Calculated properties

formula; symmetry; method; shortest distance from C to its first shell of neighbours [Å]; longest distance from C to its first shell of neighbours [Å]
monoclinic TiTaC2; C2/m, monoclinic; r2SCAN; 2.167; 2.239
monoclinic CoAuC2Se2; Pc, monoclinic; PBE; 1.952; 2.222
monoclinic CrTiCN; Cm, monoclinic; PBE; 2.049; 2.130
monoclinic SnSi3C2Ge2; Pm, monoclinic; r2SCAN; 1.863; 1.963
Si2CGe; Pm; PBEsol; 1.895; 2.000